{"compound": "CoPdNi2", "space_group": "Cm", "system": "neutral cobalt-on-palladium antisite, 36 atoms/cell", "method": "DFT-PBEsol", "density of states within about 0.4 eV of the Fermi level [states/eV per atom]": 1.236, "spin polarisation near the Fermi level [%]": -64.93, "largest spin moment on one atom [μB]": 1.854}
{"compound": "Ba5Al6", "space_group": "P-6m2", "system": "lanthanum substituting for barium (16-fold site), substitution level 1/15", "method": "DFT-PBEsol", "density of states within about 0.4 eV of the Fermi level [states/eV per atom]": 0.693}
{"compound": "SrPtAl2Si", "space_group": "I4mm", "system": "neutral interstitial strontium, 25 atoms/cell", "method": "rSCAN", "density of states within about 0.4 eV of the Fermi level [states/eV per atom]": 0.309}
{"compound": "MoRu5", "space_group": "Amm2", "system": "W substituting for Mo, 1 in 6", "method": "DFT-HSE06", "density of states within about 0.4 eV of the Fermi level [states/eV per atom]": 0.659}
{"compound": "Mg4Sc3Ag", "space_group": "P4/mmm", "method": "DFT-r2SCAN", "density of states within about 0.4 eV of the Fermi level [states/eV per atom]": 0.778}
{"compound": "Sc2CoSi2", "space_group": "C2/m", "method": "DFT-HSE06", "density of states within about 0.4 eV of the Fermi level [states/eV per atom]": 0.470}
{"compound": "Sc3Ni3Li2ZnAl3", "space_group": "Imm2", "method": "DFT-PBEsol", "density of states within about 0.4 eV of the Fermi level [states/eV per atom]": 0.603, "shear modulus (Hill average) [GPa]": 54.50, "Young's modulus (Hill average) [GPa]": 138.9, "highest zone-centre vibration of the computed cell [cm⁻¹]": 444.3, "energy of mixing from ScNiZnAl and ScNiLiAl in the F-43m structure [meV/atom]": -8.249, "Poisson's ratio (Hill average)": 0.274}
{"compound": "NbPd12Al3", "space_group": "P4/mmm", "system": "zinc substituting for palladium (site 2 of 5), 4.17% Zn doping", "method": "MS1", "density of states within about 0.4 eV of the Fermi level [states/eV per atom]": 0.432}
{"compound": "2H-NbSe2", "system": "bismuth substituting for selenium, substitution level 1/36", "method": "rVV10", "remark": "doubtful: the cells may differ in a second way, such as a distortion that only some of them made, so their differences needn't come from the stated change", "density of states within about 0.4 eV of the Fermi level [states/eV per atom]": 0.733}
{"compound": "K2TcF6", "space_group": "P-3", "system": "barium substituting for potassium, substitution level 1/6", "method": "DFT-r2SCAN", "remark": "doubtful: the average over energy may be far from the value at the Fermi level itself, and can even change the other way", "density of states within about 0.4 eV of the Fermi level [states/eV per atom]": 0.922}
{"compound": "TiCu2", "space_group": "Cmcm", "system": "(010) face, film 9.0 angstroms in thickness", "method": "DFT (LDA)", "density of states within about 0.4 eV of the Fermi level [states/eV per atom]": 0.704}
{"compound": "Mg3Pt3Zn2", "space_group": "P6_3/mcm", "method": "DFT-r2SCAN", "density of states within about 0.4 eV of the Fermi level [states/eV per atom]": 0.324}
{"compound": "Sr2Ir4SnSb3", "space_group": "C222", "system": "Cd substituting for Sb (5-fold site), 1 in 9", "method": "DFT-PBEsol", "density of states within about 0.4 eV of the Fermi level [states/eV per atom]": 0.522}
{"compound": "MoSi2-type Cr2Al", "system": "iridium substituting for aluminum, substitution level 1/9", "method": "r2SCAN-L", "density of states within about 0.4 eV of the Fermi level [states/eV per atom]": 0.843}
{"compound": "HfZr12Zn3", "space_group": "P4/mmm", "method": "optB88-vdW", "density of states within about 0.4 eV of the Fermi level [states/eV per atom]": 1.075}
{"compound": "Ca4LaY3Te8", "space_group": "R-3m", "method": "BEEF-vdW", "density of states within about 0.4 eV of the Fermi level [states/eV per atom]": 0.512}